First-principles data

ferroelectric orthorhombic hafnia, carbon on the oxygen site, on the O site with 4 Hf neighbours at a mean 2.18 Å, net spin 0 μB at charge +2 and 1 μB at charge +1, in a metastable form at charge +2 | HISS (remark: such values missed their lab check) | vertical emission energy if radiative (electron capture at charge +2): 2.20 eV | vertical photoionization energy (electron release from charge +1): 5.27 eV | vertical emission energy if radiative (hole capture at charge +1): 1.69 eV | vertical photoionization energy (hole release from charge +2): 4.77 eV